Simulation summary

aminated m-HfO2(001) slab carrying bridge-bonded NH2 (3.8 nm⁻²) and bridge-bonded OH (3.8 nm⁻²), reaction O-H* + MoOCl4 → O-MoOCl3* + HCl, 1.06 nm² cell, gas at 10 Pa / transition-state theory on r2SCAN+rVV10 (remark: this method missed its lab check on sticking probabilities; a higher saddle may lie on the way; an unconfirmed saddle; from a constrained structure, not a true saddle; the slab has a lower form; with estimated vibrations) / base-10 logarithm of the per-site net rate in s⁻¹ at 150 °C, assuming no competing reactions: 4.2 / base-10 logarithm of the per-site net rate in s⁻¹ at 250 °C, assuming no competing reactions: 4.1 / base-10 logarithm of the per-site net rate in s⁻¹ at 350 °C, assuming no competing reactions: 4.1 / base-10 logarithm of the per-site net rate in s⁻¹ at 450 °C, assuming no competing reactions: 3.9